Computed values

Compound, Symmetry, System, Theory, Remark, Result
tantalum chromium niobium carbide (Ta2Cr3NbC6), Pmmm, -, LDA, doubtful: it includes the strain energy of another functional's geometry, E_form -0.18 eV/atom
Mo (111), Im-3m, t_film = 7.3 Å, LDA, -, "near-Fermi-level density of states (DOS, window half-width ≈ 0.2 eV) 0.974 states/eV per atom"
tantalum molybdenum sulfide (TaMoS4), Pmmn, "two-dimensional (2D) nanosheet, thickness 1 layer", LDA, -, E_form -1.19 eV/atom
GeSi5N8, Pm, "Al substituting for Si (site 4 of 5), 10% Al", LDA, doubtful, net magnetic moment of the simulation cell (spin only) 0.371 Bohr magnetons; largest atomic spin magnetic moment 0.125 Bohr magnetons